| Compound | Symmetry | Case | Functional | Remark | Result |
|---|---|---|---|---|---|
| orthorhombic CuSiO3 | Pmma | B-on-Cu substitution, on 1 of 8 sublattice sites | r2SCAN+D3(BJ) | not the ground state | total magnetic moment per cell 6 μ_B; highest spin moment of any atom 0.709 μ_B |
| (100)-oriented tetragonal CoNiCu surface | P4/nmm | d_slab = 4.9 Å | rev-vdW-DF2 | - | electronic density of states near the Fermi level (within about 0.2 eV) 1.012 states/eV per atom; spin polarization near the Fermi level -63.03 %; highest spin moment of any atom 1.813 μ_B |
| Ag2ZnAlF7 weberite | - | - | r2SCAN meta-GGA | - | calculated largest eigenvalue gap in the neighborhood of the Fermi level 2.263 eV; calculated HOMO-LUMO gap 2.263 eV |
| tetragonal Cs2Cd2AsBi | P4mm | neutral Cs interstitial, 24 atoms/cell | HSE06 hybrid DFT | - | electronic density of states near the Fermi level (within about 0.4 eV) 0.152 states/eV per atom |